Calculated properties

trigonal SbTe5 [P-3m1] | r2SCAN+rVV10 | density: 6.67 g/cm³ | cohesive energy: 2.54 eV/atom | states at Fermi level: 0.674 per eV per atom
tetragonal Ge4Mg3Pb4S16Tl2 [I-42d], temperature: 300 | DFT-r2SCAN | lattice thermal conductivity in its best direction at 300 K by the Boltzmann equation in r2SCAN: 0.35 W/(m K) | mean lattice thermal conductivity with one isotope of each element at 300 K by the Boltzmann equation in r2SCAN: 0.34 W/(m K) | share of the heat-carrying phonons' scattering that is by four-phonon collisions at 300 K by the Boltzmann equation in r2SCAN: 25.9 % | free path beyond which half of the heat is carried at 300 K by the Boltzmann equation in r2SCAN: 6.9 nm | lattice thermal conductivity along a at 300 K by the Boltzmann equation in r2SCAN: 0.35 W/(m K) | lattice thermal conductivity along b at 300 K by the Boltzmann equation in r2SCAN: 0.35 W/(m K)